Computed values

Calculations on (cyclopentadienyl)tris(dimethylamido)hafnium adsorbed on a full inhibitor layer of acetylacetone (enol) (bound by Hacac → C5H7O2* + ½ H2; 2.5 per nm²) on bare Ru(0001) (1.57 nm² cell) with transition-state theory on r2SCAN+rVV10 (remark: not checked against measurements; with estimated vibrations) yield an Arrhenius E$_a$ for molecular desorption at 250 °C of 0.92 eV, a log10 of the prefactor of molecular desorption in s⁻¹ at 250 °C of 19.1, a log10(k$_{des}$/s⁻¹) for molecular desorption at 150 °C of 8.2, a log10(k$_{des}$/s⁻¹) for molecular desorption at 250 °C of 10.3 and a log10(k$_{des}$/s⁻¹) for molecular desorption at 350 °C of 11.7.

With transition-state theory on rev-vdW-DF2//r2SCAN+rVV10, we obtain for tetrakis(dimethylamido)molybdenum adsorbed on a full inhibitor layer of aniline (bound by aniline → C6H6N* + ½ H2; 2.6 per nm²), less one molecule per cell, on bare Mo(110) (1.54 nm² cell) (remark: not checked against measurements; its electronic state is in doubt; with estimated vibrations) an Arrhenius E$_a$ for molecular desorption at 250 °C of 0.73 eV, a log10(k$_{des}$/s⁻¹) for molecular desorption at 150 °C of 9.9, a log10(k$_{des}$/s⁻¹) for molecular desorption at 250 °C of 11.6 and a log10(k$_{des}$/s⁻¹) for molecular desorption at 350 °C of 12.7.

Calculations on bis(cyclopentadienyl)dihydridomolybdenum adsorbed on amorphous SiO2 with 4.1 OH per nm² (1.45 nm² cell) with transition-state theory on rev-vdW-DF2//r2SCAN+rVV10 (remark: not checked against measurements; one patch of a glass that a learned potential made; the slab has a lower form) yield an Arrhenius E$_a$ for molecular desorption at 250 °C of 1.03 eV, a log10(k$_{des}$/s⁻¹) for molecular desorption at 150 °C of 5.0, a log10(k$_{des}$/s⁻¹) for molecular desorption at 250 °C of 7.4, a log10(k$_{des}$/s⁻¹) for molecular desorption at 350 °C of 9.0 and a log10(k$_{des}$/s⁻¹) for molecular desorption at 450 °C of 10.1.

With transition-state theory on optB88-vdW//r2SCAN+rVV10, we obtain for MoOF4 adsorbed on a full inhibitor layer of acetylacetone (enol) (bound by Hacac → C5H7O2* + ½ H2; 2.7 per nm²), less one molecule per cell, on bare W(110) (1.48 nm² cell) (remark: not checked against measurements; its electronic state is in doubt; with estimated vibrations) an Arrhenius E$_a$ for molecular desorption at 400 °C of 4.02 eV, a log10(k$_{des}$/s⁻¹) for molecular desorption at 250 °C of -20.3, a log10(k$_{des}$/s⁻¹) for molecular desorption at 400 °C of -11.6 and a log10(k$_{des}$/s⁻¹) for molecular desorption at 550 °C of -6.1.

Calculations on bis(cyclopentadienyl)ruthenium adsorbed on a full inhibitor layer of acetic acid (bound by AcOH → C2H3O2* + ½ H2; 5.6 per nm²), less one molecule per cell, on bare (100) face of TiN (surface cell area 1.78 nm²) with transition-state theory on r2SCAN+rVV10 (remark: not checked against measurements; with estimated vibrations) yield an Arrhenius E$_a$ for molecular desorption at 250 °C of 1.01 eV, a log10 of the prefactor of molecular desorption in s⁻¹ at 250 °C of 16.3, a log10(k$_{des}$/s⁻¹) for molecular desorption at 150 °C of 4.3, a log10(k$_{des}$/s⁻¹) for molecular desorption at 250 °C of 6.6 and a log10(k$_{des}$/s⁻¹) for molecular desorption at 350 °C of 8.1.

With transition-state theory on optB88-vdW//r2SCAN+rVV10, we obtain for HfCl4 adsorbed on a full inhibitor layer of 1,2,4-triazole (bound by triazole → C2H2N3* + ½ H2; 5.4 per nm²), less one molecule per cell, on clean copper (111) surface (surface cell area 1.48 nm²) (remark: not checked against measurements; the inhibitors move aside, over an unknown barrier; with estimated vibrations) an Arrhenius E$_a$ for molecular desorption at 250 °C of 1.63 eV, a log10(k$_{des}$/s⁻¹) for molecular desorption at 150 °C of -2.6, a log10(k$_{des}$/s⁻¹) for molecular desorption at 250 °C of 1.1 and a log10(k$_{des}$/s⁻¹) for molecular desorption at 350 °C of 3.6.

With transition-state theory on ωB97M-V//r2SCAN+rVV10, we obtain for (cyclopentadienyl)tris(dimethylamido)hafnium adsorbed on a full inhibitor layer of trichloro(propyl)silane (bound by Si(nPr)Cl3 + H* → SiC3H7Cl2* + HCl; 2.5 per nm²) on amorphous HfO2 with 6.7 OH per nm² (1.19 nm² cell) (remark: not checked against measurements; one patch of a glass that a learned potential made; with estimated vibrations) an Arrhenius E$_a$ for molecular desorption at 250 °C of 0.82 eV, a log10(k$_{des}$/s⁻¹) for molecular desorption at 150 °C of 9.3, a log10(k$_{des}$/s⁻¹) for molecular desorption at 250 °C of 11.2 and a log10(k$_{des}$/s⁻¹) for molecular desorption at 350 °C of 12.4.

With transition-state theory on ωB97M-V//r2SCAN+rVV10, we obtain for ethanol adsorbed on beta-Si$_3$N$_4$ (0001) with 6.0 OH and 6.0 NH groups per nm² (surface cell area 1.50 nm²) (remark: not checked against measurements; the slab has a lower form) an Arrhenius E$_a$ for molecular desorption at 250 °C of 0.65 eV, a log10(k$_{des}$/s⁻¹) for molecular desorption at 150 °C of 8.9, a log10(k$_{des}$/s⁻¹) for molecular desorption at 250 °C of 10.4, a log10(k$_{des}$/s⁻¹) for molecular desorption at 350 °C of 11.4 and a log10(k$_{des}$/s⁻¹) for molecular desorption at 450 °C of 12.1.

With transition-state theory on optB88-vdW//r2SCAN+rVV10, we obtain for bis(tert-butylimido)bis(dimethylamido)molybdenum adsorbed on a full inhibitor layer of butylphosphonic acid (bound by BuPO3H2 + OH* → PC4H10O3* + H2O; 5.4 per nm²), less one molecule per cell, on non-crystalline Al$_2$O$_3$ with 7.2 surface OH groups per square nanometer (surface cell area 1.11 nm²) (remark: not checked against measurements; crowded by its periodic images; one patch of a glass that a learned potential made; the reference layer relaxed to a lower form; the slab has a lower form; with estimated vibrations) an Arrhenius E$_a$ for molecular desorption at 250 °C of 1.17 eV, a log10(k$_{des}$/s⁻¹) for molecular desorption at 150 °C of 5.8, a log10(k$_{des}$/s⁻¹) for molecular desorption at 250 °C of 8.5 and a log10(k$_{des}$/s⁻¹) for molecular desorption at 350 °C of 10.3.

Calculations on tetrakis(dimethylamido)hafnium adsorbed on a full inhibitor layer of (dimethylamino)trimethylsilane (bound by SiMe3(NMe2) + H* → SiC3H9* + C2H7N; 2.7 per nm²) on amorphous MoO3 with 4.1 OH per nm² (a model of molybdenum's native oxide) (1.46 nm² cell) with transition-state theory on optB88-vdW//r2SCAN+rVV10 (remark: not checked against measurements; one patch of a glass that a learned potential made; with estimated vibrations) yield an Arrhenius E$_a$ for molecular desorption at 250 °C of 0.96 eV, a log10(k$_{des}$/s⁻¹) for molecular desorption at 150 °C of 7.6, a log10(k$_{des}$/s⁻¹) for molecular desorption at 250 °C of 9.8 and a log10(k$_{des}$/s⁻¹) for molecular desorption at 350 °C of 11.3.